First-principles data

Cd₅SeS₄ [R3m], P incorporated on the Se sublattice (P_Se) by the study of a defect (r2SCAN+rVV10, against HSE06's band edges) -> defect's formation energy in mid-gap, under the growth that favours it 1.02 eV
Sr₂HfO₄ [P4₂/ncm], Tl incorporated on the Sr sublattice (Tl_Sr) by the study of a defect (r2SCAN, against HSE06's band edges, with one trapped carrier's self-interaction removed) -> defect's formation energy in mid-gap, under the growth that favours it 0.53 eV, defect's formation energy in mid-gap on its cheapest site, under the growth that favours it 0.53 eV
Pb₂MgO₅ [Cmcm], Ni incorporated on the Pb sublattice (Ni_Pb) by the study of a defect (r2SCAN, against HSE06's band edges) -> defect's formation energy in mid-gap, under the growth that favours it 1.29 eV, defect's formation energy in mid-gap on its cheapest site, under the growth that favours it 1.29 eV
rock-salt MgO, O interstitial (Oᵢ) by the study of a defect (r2SCAN, against HSE06's band edges) -> defect's formation energy in mid-gap, under the growth that favours it 3.80 eV, interstitial's formation energy in mid-gap, from its element 2.70 eV
Ga₇AlO₁₂ [P-1], interstitial S atom (Sᵢ) by the study of a defect (r2SCAN, against HSE06's band edges) -> defect's formation energy in mid-gap, under the growth that favours it 4.43 eV, interstitial's formation energy in mid-gap, from its element 4.43 eV
Cd₂ZnS₃ [Imm2], P incorporated on the S sublattice (P_S) by the study of a defect (r2SCAN, against HSE06's band edges, with one trapped carrier's self-interaction removed) -> defect's formation energy in mid-gap, under the growth that favours it 0.97 eV
Ga4SnO8 [C2/m], interstitial Cu by the study of a defect (r2SCAN, against HSE06's band edges) -> defect's formation energy in mid-gap, under the growth that favours it 0.19 eV, mid-gap cost of interstitial Cu from its element 0.19 eV
Sn₃S₄ [C2/m], interstitial Cd atom (Cdᵢ) by the study of a defect (r2SCAN+rVV10, against HSE06's band edges) -> defect's formation energy in mid-gap, under the growth that favours it -0.17 eV, interstitial's formation energy in mid-gap, from its element -1.22 eV
Ag2ZnIn2S5 [Cm], Sb on S's site by the study of a defect (r2SCAN, against HSE06's band edges) -> defect's formation energy in mid-gap, under the growth that favours it 1.23 eV
K2NiF4-type Ca2GeO4 [I4/mmm], Ni on Ge's site by the study of a defect (r2SCAN, against HSE06's band edges) -> defect's formation energy in mid-gap, under the growth that favours it -0.51 eV
2H-WS2 [P63/mmc], Co on W's site by the study of a defect (r2SCAN+rVV10, against HSE06's band edges) -> defect's formation energy in mid-gap, under the growth that favours it 2.69 eV
WZ InP, Mg incorporated on the In sublattice (Mg_In) by the study of a defect (r2SCAN, against HSE06's band edges) -> defect's formation energy in mid-gap, under the growth that favours it 0.47 eV
CaGeO₃ perovskite [Pnma], interstitial Zn atom (Znᵢ) by the study of a defect (r2SCAN, against HSE06's band edges, with one trapped carrier's self-interaction removed) -> defect's formation energy in mid-gap, under the growth that favours it 3.34 eV, interstitial's formation energy in mid-gap, from its element 2.85 eV
Zn₂TiO₄ [Imma], F incorporated on the O sublattice (F_O) by the study of a defect (r2SCAN, against HSE06's band edges, with one trapped carrier's self-interaction removed) -> defect's formation energy in mid-gap, under the growth that favours it -1.00 eV
MgHgTe₂ [R3m], Sb incorporated on the Te sublattice (Sb_Te) by the study of a defect (r2SCAN+rVV10, against HSE06's band edges) -> defect's formation energy in mid-gap, under the growth that favours it 0.92 eV
In2Se5 [C2/m], Mn on In's site by the study of a defect (r2SCAN+rVV10, against HSE06's band edges) -> defect's formation energy in mid-gap, under the growth that favours it 0.05 eV
AlTaO4 [Pbcn], interstitial Mg by the study of a defect (r2SCAN, against HSE06's band edges, with one trapped carrier's self-interaction removed) -> defect's formation energy in mid-gap, under the growth that favours it -0.59 eV, interstitial's formation energy in mid-gap, from its element -2.47 eV
Ga₇AlAs₈ [F-43m], Ge incorporated on the As sublattice (Ge_As) by the study of a defect (r2SCAN, against HSE06's band edges) -> defect's formation energy in mid-gap, under the growth that favours it 0.17 eV
PtGe64 [R-3m], interstitial Cu by the study of a defect (r2SCAN, against HSE06's band edges) -> defect's formation energy in mid-gap, under the growth that favours it 1.37 eV, interstitial's formation energy in mid-gap, from its element 1.37 eV
LuTa₃O₉ [P2₁/m], interstitial Na atom (Naᵢ) by the study of a defect (r2SCAN, against HSE06's band edges, with one trapped carrier's self-interaction removed) -> defect's formation energy in mid-gap, under the growth that favours it -1.04 eV, interstitial's formation energy in mid-gap, from its element -2.83 eV
monoclinic La₂Ti₂O₇, interstitial Mg atom (Mgᵢ) by the study of a defect (r2SCAN, against HSE06's band edges, with one trapped carrier's self-interaction removed) -> defect's formation energy in mid-gap, under the growth that favours it -2.02 eV, interstitial's formation energy in mid-gap, from its element -3.49 eV
In₄AsP₃ [P-43m], interstitial H atom (Hᵢ) by the study of a defect (r2SCAN+rVV10, against HSE06's band edges) -> defect's formation energy in mid-gap, under the growth that favours it 1.47 eV
MgSiO₃ [Pbcn], interstitial Co atom (Coᵢ) by the study of a defect (r2SCAN, against HSE06's band edges) -> defect's formation energy in mid-gap, under the growth that favours it 3.21 eV, interstitial's formation energy in mid-gap, from its element 3.21 eV
Zn₂GaO₂N [Cmc2₁], interstitial Cu atom (Cuᵢ) by the study of a defect (r2SCAN, against HSE06's band edges) -> defect's formation energy in mid-gap, under the growth that favours it 2.83 eV, interstitial's formation energy in mid-gap, from its element 2.45 eV